Q: What does PBEsol give for Cu3Au-type VIr3 (at a pressure of 6 GPa)?
A: The lowest q = 0 optical phonon frequency ν_opt (minus sign if imaginary) is 129.4 cm-1.

Task: estimate the r2SCAN result for Mn2CoZn (P4mm, No. 99) (-0.75% equibiaxial strain in (100)).
Answer: volume per atom 13.4 Å3/atom

Task: estimate the PBEsol result for CuAu5As2 (I4/mmm, No. 139) (remark: doubtful: the cell and its end members may not have kept one structure).
Answer: ΔE_mix vs. Pm-3m Cu3As and Pm-3m Au3As -1.714 meV atom⁻¹

Task: estimate the PBEsol result for Ru5Ni (P-6m2, No. 187) (at a pressure of 5 GPa).
Answer: volume per atom 12.7 Å3/atom